Formula  Theory  Remark  Result
NbN (10-10) (P-6m2) on Ni3Se2 (10-11) (R32)  r2SCAN+rVV10  -  work of separation 1.26 J/m²; shortest distance across 1.97 Å; contact potential 0.827 eV
AuSn4 (010) (Ccce) on Ta2Se3 (10-1) (P2_1/m)  r2SCAN+rVV10  -  work of separation 0.446 J/m²; shortest distance across 3.05 Å; contact potential -0.130 eV
NaScO2 (10-14) (R-3m) on Cs2PbCl6 (100) (Fm-3m)  r2SCAN+rVV10  -  work of separation 0.177 J/m²; shortest distance across 2.77 Å; interface dipole 0.148 eV
NbAu2 (10-10) (P6/mmm) on LaAlO3 (110) (Pm-3m)  r2SCAN+rVV10  this method failed a lab check: work of separation  work of separation 2.13 J/m²
NiAl(110) on TaN(11−20) (ε-TaN structure)  r2SCAN+rVV10  -  work of separation 1.98 J/m²; work of adhesion (at most twice the metal's surface energy) 1.98 J/m²; contact angle 90.4 degrees; spacing 1.74 Å
Pt (111) (Fm-3m) on Mn2Au (110) (I4/mmm)  r2SCAN+rVV10  -  work of separation 4.41 J/m²; shortest distance across 2.63 Å; contact potential 1.17 eV
TaN (11-20) (P-6m2) on ScAl3N4 (010) (Cm) [wurtzite (11-20)], coincidence cell 2  r2SCAN+rVV10  this method failed a lab check: work of separation  work of separation 3.19 J/m²
LaRh (111) (Cmcm) on Ba2ZrO4 (001) (I4/mmm), coincidence cell 2  r2SCAN+rVV10  this method failed a lab check: work of separation  work of separation 1.39 J/m²
Pm-3m ScRh3(111) on Fm-3m Al(111)  r2SCAN+rVV10  -  work of separation 4.70 J/m²; shortest distance across 2.47 Å; contact potential 0.179 eV
Ni (111) (Fm-3m) on ZrO2 (111) (Fm-3m)  r2SCAN+rVV10  this method failed a lab check: work of separation  work of separation 1.28 J/m²
Pnma Cd2GeAs4(100) on P-3m1 Hf2N2S(0001)  r2SCAN+rVV10  -  work of separation 0.830 J/m²; shortest distance across 2.46 Å; interface dipole -0.181 eV
V (110) (Im-3m) on Sr4P2O (001) (I4/mmm), coincidence cell 2  r2SCAN+rVV10  this method failed a lab check: work of separation  work of separation 1.43 J/m²
Cu (110) (Fm-3m) on CaSO4 (001) (Cmcm), coincidence cell 3  r2SCAN+rVV10  this method failed a lab check: work of separation  work of separation 0.517 J/m²
Pt3Si (110) (C2/m) on Ru (0001) (P6_3/mmc)  r2SCAN+rVV10  -  work of separation 4.56 J/m²; shortest distance across 2.55 Å; contact potential 0.388 eV
LaSb (100) (Fm-3m) on Co2AlSi2 (0001) (P-3m1)  r2SCAN+rVV10  -  work of separation 1.43 J/m²; shortest distance across 2.69 Å; contact potential -1.18 eV
YPt3 (100) (Pm-3m) on Ni (110) (Fm-3m), coincidence cell 3  r2SCAN+rVV10  -  work of separation 4.06 J/m²; shortest distance across 2.41 Å; contact potential 0.874 eV
Bi4Se3 (0001) (R-3m) on BeO (10-10) (P6_3mc)  r2SCAN+rVV10  this method failed a lab check: work of separation  work of separation 0.317 J/m²
Ag (100) (Fm-3m) on Ba2CaWO6 (001) (I4/m)  r2SCAN+rVV10  this method failed a lab check: work of separation  work of separation 0.819 J/m²
RuAl (100) (Pm-3m) on K2PtS2 (011) (Immm)  r2SCAN+rVV10  this method failed a lab check: work of separation  work of separation 1.62 J/m²
Cu (110) (Fm-3m) on BaZnF4 (010) (Cmc2_1)  r2SCAN+rVV10  this method failed a lab check: work of separation  work of separation 0.507 J/m²
ZrTe5 (010) (Cmcm) on Al (110) (Fm-3m)  r2SCAN+rVV10  -  work of separation 0.508 J/m²; shortest distance across 2.86 Å; contact potential 0.339 eV
PbTiO3 (100) (P4mm) on DyNiSb (100) (F-43m)  r2SCAN+rVV10  -  work of separation 1.63 J/m²; shortest distance across 1.83 Å; interface dipole -0.194 eV
PrScO3 (100) (Pnma) on BaTiO3 (110) (P4mm)  r2SCAN+rVV10  -  work of separation 2.86 J/m²; shortest distance across 1.97 Å; interface dipole -0.0205 eV
Co2FeGa (110) (Fm-3m) on Ba3As2O8 (01-12) (R-3m)  r2SCAN+rVV10  this method failed a lab check: work of separation  work of separation 0.647 J/m²